{"compound": "Eu2Si", "space_group": "Pnma", "method": "HSEsol", "calculated energy gap [eV]": 0.17}
{"compound": "PdAl2", "space_group": "Fm-3m", "method": "r2SCAN, harmonic", "min. optical phonon freq. at Γ (DFT-r2SCAN, neg. if imag.) [cm⁻¹]": 241, "r2SCAN wavenumber of the highest optical mode at Γ excluding the non-analytical term [cm⁻¹]": 279, "lowest r2SCAN vibrational frequency among modes that double the unit cell (negative for an imaginary mode) [cm⁻¹]": 87, "r2SCAN imaginary soft-mode frequency (most negative value, 0 if none) [cm⁻¹]": 0, "highest frequency in the r²SCAN phonon dispersion [cm⁻¹]": 312, "phonon DOS centroid (r2SCAN) [cm⁻¹]": 207}
{"compound": "ZnInAsTe", "space_group": "R3m", "method": "HSE06+D3", "calculated energy gap [eV]": 1.15}
{"compound": "Y3Fe4GaO12(100) surface", "space_group": "I-42d", "method": "r2SCAN+U", "remark": "may be polar", "γ_surf [J m-2]": 1.47}
{"compound": "SbPS4", "space_group": "P-1", "method": "r2SCAN+rVV10", "formation energy [eV/atom]": -0.32}
{"compound": "HfV3O9", "space_group": "Cc", "method": "r2SCAN+U", "remark": "the magnetic order is undecided", "net magnetic moment μ [μ_B/atom]": 0.08}
{"compound": "ScTi4N5", "space_group": "Immm", "system": "(010) surface", "method": "r²SCAN", "molecular NH3 adsorption energy (DFT, r2SCAN) [eV]": -0.72}
{"compound": "rubidium lead tribromide", "space_group": "Pnma", "method": "HSE", "calculated minimum direct band gap [eV]": 3.75, "calculated band gap with SOC [eV]": 3.11}
{"compound": "LiCuAl2Te4", "space_group": "I-42m", "method": "optB86b-vdW", "mass per unit volume [g/cm3]": 4.64, "energy above the convex hull of competing phases [meV atom⁻¹]": 20}
{"compound": "Y3CuGeSe7", "space_group": "P63", "method": "r²SCAN", "mass per unit volume [g/cm3]": 5.63, "energy above the convex hull of competing phases [meV atom⁻¹]": 11, "E_coh [eV/atom]": 4.64, "expt.": "density 5.773 g/cm³ (hexagonal, calculated from X-ray cell)"}
{"compound": "chromium titanium aluminium carbide(10-12) surface", "space_group": "P63/mmc", "method": "r²SCAN", "vacuum work function [eV]": 4.05}
{"compound": "Mn2FeSn", "space_group": "Imm2", "method": "r²SCAN", "formation energy [eV/atom]": 0.01}
{"compound": "Pd13Al2(221) surface", "space_group": "P-1", "method": "r²SCAN", "vacuum work function [eV]": 5.05}
{"compound": "Ag2Zn3F8", "space_group": "C2/m", "system": "gallium dopant on a zinc site (GaZn)", "method": "the study of a defect in HSE06 (with r2SCAN's lattice and size correction)", "acceptor transition level of the defect above the valence band maximum (HSE06) [eV]": 3.59}
{"compound": "TbZnPO", "space_group": "R-3m", "method": "HSE06+D3", "remark": "4f levels left out", "calculated energy gap [eV]": 2.06}
{"compound": "CsBiCl4", "space_group": "C2/c", "method": "r2SCAN+rVV10", "modulus of rigidity (G) [GPa]": 5, "E [GPa]": 13}
{"compound": "Fe3Co", "space_group": "P4/mmm", "system": "(100) surface", "method": "r²SCAN", "γ_surf [J m-2]": 2.66}
{"compound": "inverse perovskite Eu3PbO(100) surface", "method": "RPBE", "RPBE adsorption energy of N [eV]": -0.55}
{"compound": "Na2TiP2", "space_group": "Ibam", "method": "r²SCAN", "electron DOS mass [m_e]": 2.52, "m*_DOS,h [m_e]": 1.71, "minimum CB to CB+1 separation ΔE_min around the CBM [eV]": 0.08, "electron effective mass in the lightest direction [m_e]": 1.34, "heaviest principal electron mass [m_e]": 3.33, "energy separation between the CBM and the opposite-spin conduction band edge [eV]": 0.00}
{"compound": "ZnIn2SiN4(112) surface", "space_group": "I-42m", "method": "r²SCAN", "remark": "may be polar", "γ_surf [J m-2]": 2.24}
{"compound": "LaRu4Ge6", "space_group": "I-42m", "method": "r²SCAN", "compression modulus [GPa]": 153}
{"compound": "Sr4Bi2O", "space_group": "I4mm", "system": "cesium dopant on a strontium site (CsSr)", "method": "a hydrogen-like model (on r2SCAN+rVV10's band mass)", "remark": "a hydrogen-like estimate", "acceptor level above the VBM [eV]": 0.01, "trap depth of the deepest defect level, relative to the nearest band edge [eV]": 0.01}
{"compound": "Sr3WN4", "space_group": "Pmn21", "method": "an optimally tuned hybrid (PBE-based, with a spin-orbit correction)", "calculated energy difference ΔE_g between the smallest direct and fundamental band gaps using the optimally tuned (OT) hybrid [eV]": 0.12}
{"compound": "Ba3Pd2Zn", "space_group": "Pnma", "method": "r²SCAN", "modulus of rigidity (G) [GPa]": 10, "E [GPa]": 27}